First-principles data

## Si27C18O45H54 model of porous organosilicate glass (SiCOH) with two methyls for every three silicon atoms, reaction Si-O + H2S → Si-SH + H-O of one molecule with one Si-O bond, at one 1.63 Å bond picked for a low product, with the attacked Si bonded to 3 O and 1 C, and the leaving O to 2 Si at an angle of 151° to the bond, with the molecule beside it, before it reacts
r2SCAN+rVV10 results
remark: the glass is a bond-switching model
Bader charge of the attacked Si: 3.16 e
Bader charge of the leaving O: -1.65 e
Bader charge of the molecule's S: 0.03 e
Bader charge of the transferred H: -0.01 e

## amorphous SiO2 (OH/Si = 1/6, modeled as Si36O75H6), reaction Si-OH + CH3OH → Si-OCH3 + H2O of one molecule with one Si-OH bond, at one 1.61 Å bond picked as typical, with the attacked Si bonded to 4 O, and the leaving O to 1 H and 1 Si at an angle of 122° to the bond, with the molecule beside it, before it reacts
r2SCAN+rVV10 results
remark: the glass is a bond-switching model
Bader charge of the attacked Si: 3.26 e
Bader charge of the leaving O: -1.46 e
Bader charge of the molecule's O: -1.19 e
Bader charge of the transferred H: 0.62 e

## a-SiOCN containing 11 at.% H (Si40O40N18C10H14 cell), reaction Si-O + HCl → Si-Cl + H-O of one molecule with one Si-O bond, at one 1.6 Å bond picked as typical, with the attacked Si bonded to 4 O, and the leaving O to 2 Si at an angle of 142° to the bond, before the molecule comes
r2SCAN+rVV10 results
remark: the glass is a bond-switching model
Bader charge of the attacked Si: 3.25 e
Bader charge of the leaving O: -1.63 e

## a-SiOₓ (x = 1.5, Si44O66 model), reaction Si-Si + HCl → Si-Cl + H-Si of one molecule with one Si-Si bond, at one 2.31 Å bond picked as typical, with the attacked Si bonded to 1 O and 3 Si, and the leaving Si to 3 O and 1 Si at angles of 105°, 111° and 116° to the bond, in the product
r2SCAN+rVV10 results
remark: the glass is a bond-switching model
Bader charge of the attacked Si: 1.44 e
Bader charge of the leaving Si: 3.12 e
Bader charge of the molecule's Cl: -0.74 e
Bader charge of the transferred H: -0.67 e

## hybrid organosilica glass (SiCOH) with CH2 substituted for one in four bridging oxygens (simulation cell Si32C16O48H32), reaction Si-O + H2S → Si-SH + H-O of one molecule with one Si-O bond, at one 1.62 Å bond picked for a low product, with the attacked Si bonded to 4 O, and the leaving O to 2 Si at an angle of 131° to the bond, before the molecule comes
r2SCAN+rVV10 results
remark: the glass is a bond-switching model
Bader charge of the attacked Si: 3.27 e
Bader charge of the leaving O: -1.64 e

## hydrogenated amorphous silicon, with 10% H (modelled as H12Si108), reaction Si-H + NH3 → Si-NH2 + H2 of one molecule with one Si-H bond, at one 1.5 Å bond picked as typical, with the attacked Si bonded to H at 1.50, Si at 2.33, Si at 2.35 and Si at 2.48 Å, and the leaving H to 1 Si, at the transition state
r2SCAN+rVV10 results
remark: a learned potential made the glass; the highest of 2 saddles
Bader charge of the attacked Si: 0.52 e
Bader charge of the leaving H: -0.41 e
Bader charge of the molecule's N: -1.50 e
Bader charge of the transferred H: 0.33 e

## hydrogenated silicon-rich silicon nitride (SRN, a-SiN:H, H atomic fraction 13%) represented by Si52N56H16, reaction Si-H + HCl → Si-Cl + H2 of one molecule with one Si-H bond, at one 1.5 Å bond picked for a low transition state and for a low product, with the attacked Si bonded to 1 H, 2 N and 1 Si, and the leaving H to 1 Si, in the product
r2SCAN+rVV10 results
remark: the glass is a bond-switching model
Bader charge of the attacked Si: 2.13 e
Bader charge of the molecule's Cl: -0.78 e